{"compound": "OH-terminated α-cristobalite SiO2(101) with 4.9 single Si-OH groups per nm²", "system": "band of the bend of OH bonded to Si (mixed with the motion of the slab's own bonds; Si-O stretch of OH bonded to Si; 2 modes per cell) at the reacting site before the step O-HfCl3* + H2O2 → O-HfCl2(OOH)* + HCl (earlier: HfCl4 binds at O-H and loses Cl as HCl), computational cell 1.6 nm² in area", "method": "PBEsol", "remark": "such values missed their lab check in r2SCAN+rVV10; less sure, as it couples to atoms that were held", "intensity-weighted centroid of the harmonic frequencies [1/cm]": 848}
{"compound": "pristine Ge(100) in the p(2×2) asymmetric-dimer structure", "system": "band of the skeletal bend at N bonded to two C, Ge and Hf (mixed with the skeletal bend at Ge bonded to three Ge and N; rock of CH3 bonded to C; the highest in wavenumber of 3 such; one mode per cell) at the reacting site after the step Hf(NEtMe)4 → Hf(NEtMe)3* + NEtMe*, computational cell 1.3 nm² in area", "method": "rev-vdW-DF2", "remark": "the product may have lower forms", "harmonic normal-mode frequency [1/cm]": 543}